When Sc3IrPd2 (P4/mmm) is calculated with r2SCAN, the energy of formation is -1.0 eV/atom.

When Sc2Fe2Al (Immm) is calculated with r2SCAN, the energy of formation is -0.2 eV/atom.

When Sc5ZrCu4 (P4/mmm) is calculated with r2SCAN, the energy of formation is -0.2 eV/atom.

When C7H15B10N (P-1) is calculated with r²SCAN+rVV10, the energy of formation is -0.1 eV/atom.

We ran r2SCAN on V5Mo2Ir (I4/mmm) and found that its energy of formation is -0.3 eV/atom.

When YFe3Co2 (P6/mmm) is calculated with r2SCAN, the energy of formation is -0.1 eV/atom.

When Ba3ZnSb2O9 (P-3m1) is calculated with r2SCAN, the energy of formation is -2.3 eV/atom.

We ran r²SCAN+rVV10 on Rb2LuF4 (I4/mmm) and found that its energy of formation is -3.3 eV/atom.

When La4RuZn (F-43m) is calculated with r2SCAN, the energy of formation is -0.3 eV/atom.

When Na2YIrO6 (P2_1/c) is calculated with r2SCAN, the energy of formation is -1.8 eV/atom.

When Sr3Pd6As4P2 (Immm) is calculated with r2SCAN, the energy of formation is -0.9 eV/atom.

We ran r2SCAN on CuGaSnS4 (I-4) and found that its energy of formation is -0.6 eV/atom.

We ran r²SCAN+rVV10 on Ba2NiGa (R3m) and found that its energy of formation is -0.2 eV/atom.

When Li3Ce2PaSe6 (C2/m) is calculated with r2SCAN, the energy of formation is -1.8 eV/atom.

When C7H2Cl3N (P2_1/c) is calculated with r²SCAN+rVV10, the energy of formation is 0.1 eV/atom.

We ran r2SCAN on MnPt6Cu (Fm-3m) and found that its energy of formation is -0.3 eV/atom.

When AmTe2O5Br (I4/mmm) is calculated with r²SCAN+rVV10, the energy of formation is -1.7 eV/atom.

When C8H18N4O3 (C2/c) is calculated with r²SCAN+rVV10, the energy of formation is -0.2 eV/atom.

We ran r2SCAN on PtCu5Au4 (P4/mmm) and found that its energy of formation is -0.1 eV/atom.

We ran r2SCAN on Sc2Rh5In (Pbam) and found that its energy of formation is -0.7 eV/atom.

We ran r2SCAN on SrLa3Ir8 (R3m) and found that its energy of formation is -0.7 eV/atom.

We ran r2SCAN on Y2Mn3Ge5 (Ibam) and found that its energy of formation is -0.5 eV/atom.

When BaAu4Si2 (Cmmm) is calculated with r2SCAN, the energy of formation is -0.4 eV/atom.

When Co3Ni2Ir2 (C2/m) is calculated with r2SCAN, the energy of formation is 0.0 eV/atom.